Calculated properties

According to r²SCAN+rVV10, a free-standing (-111) film of 2 cation layers cut from monoclinic (P21/c) ZrO2 (with 4 H2O taken up on each face per 44 Å² cell) (remark: not checked against measurements) has a ⟨d_bond⟩ in cation layer 1 from the surface (both faces averaged) of 2.150 Å.
At the r²SCAN+rVV10 level, a free-standing (100) film of 6 cation layers cut from monoclinic (P21/c) HfO2 (with 1 × (O added as a peroxide) on each face per 27 Å² cell) (remark: not checked against measurements) shows a layer-averaged bond length for cation layer 1 (layer 1 at the face with the higher vacuum level) of 2.095 Å, a layer-averaged bond length for cation layer 2 (layer 1 at the face with the higher vacuum level) of 2.121 Å, a layer-averaged bond length for cation layer 3 (layer 1 at the face with the higher vacuum level) of 2.126 Å, a layer-averaged bond length for cation layer 4 (layer 1 at the face with the higher vacuum level) of 2.125 Å, a layer-averaged bond length for cation layer 5 (layer 1 at the face with the higher vacuum level) of 2.121 Å and a layer-averaged bond length for cation layer 6 (layer 1 at the face with the higher vacuum level) of 2.114 Å.